First-principles data

MACE-MPA-0 (machine-learned potential) predicts that ordered Ta0.75Nb0.25Ni in I4mm has a transverse wave speed cT in a polycrystalline solid of 2.231 km s⁻¹ and a θD from elastic constants of 305.1 K.
PET-OMAD-S (machine-learned potential) gives Se(i)^{0} in Sn2Pt3S2Se8 in P3m1 (45-atom supercell, referenced to the pure elements) (remark: doubtful: it includes the strain energy of another functional's geometry) a formation enthalpy of 1.1 eV.
EAM (force field) predicts that Co4FePtNi12 in P-1 has a Voigt–Reuss–Hill shear modulus of 74.48 GPa, an E_VRH of 196.7 GPa, an ω_max(Γ) of the simulation cell of 315.0 cm-1, a ΔE_mix vs. C2/m Co2FeNi6 and C2/m Co2PtNi6 of -2.410 meV/atom, a polycrystalline Poisson's ratio ν (Hill average) of 0.320 and a polycrystalline longitudinal sound velocity of 5.325 km s⁻¹.
rMS-RPBEl gives the (11-20) face of La2PtPd in R-3m (film thickness 8.4 Å) a density of states within about 0.2 eV of the Fermi energy of 0.708 states/eV per atom.
mBEEF predicts that a neutral Ag-on-Pt antisite (site 3 of 4) in V2Pt9Ag in P4/mmm (24-atom cell) has a density of states within about 0.4 eV of the Fermi energy of 0.854 states/eV per atom, a degree of spin polarisation around EF of 27.88 %, a net magnetic moment of the simulation cell (spin only) of 4.647 Bohr magnetons and a maximum atom-resolved spin moment of 1.676 Bohr magnetons.
PET-OMat-S (machine-learned potential) gives Ba3Ga2Ge2 in Immm a K0 of 31 GPa.
MS-B86bl gives the (110) face of CsKSiH6 in F-43m (film thickness 11.4 Å) an ionization energy of 4.3 eV.
HISS+SOC predicts that Pb4SnS5 in C2/m (remark: doubtful) has a mh* (harmonic average over directions) of 0.076 mₑ.
mBEEF gives Zr substituting for W in WPt2 in Immm (1 in 9) a density of states within about 0.4 eV of the Fermi energy of 0.487 states/eV per atom.
SevenNet-l3i5 (machine-learned potential) predicts that Va(Ge)^{0} (site 8 of 12) in Ge6C in R3m (C-rich environment, 42 atoms per supercell) has a formation enthalpy of 0.9 eV.
BEEF-vdW predicts that the (010) surface of Mo2P3As in Cm (7.9 Å film) (remark: doubtful: it includes the strain energy of another functional's geometry) has a specific surface energy of 2.2 J/m2.
GGA-PBEsol gives the (001) face of Hf6Fe5Ni in Immm (film thickness 6.6 Å) an average nearest-neighbor distance ⟨dNN⟩ of 2.617 Å, a slab thickness between the outermost nuclei of 4.471 Å and a shortest interatomic distance of 2.542 Å.